A C atom (in C2H4; bonded to 2 H and C, and to O of the surface) of reacted C2H4 (inserted into a surface Si-O bond) on dried a-SiO2 with strained, exposed Si atoms and 1.4 free OH groups per nm² (adsorption density 0.69 nm⁻²) was studied in r²SCAN on r²SCAN+rVV10 geometries (remark: one small patch, and a learned potential made the glass; the surface is metastable, as it has a lower form; other products may be lower), where its ground-state QTAIM charge of C equals 0.47 e, its final-state Bader charge of C, including the core-hole charge equals -0.57 e and its number of electrons gained by the adsorbate on core-hole formation from Bader analysis, which overestimates the charge transfer equals 0.63.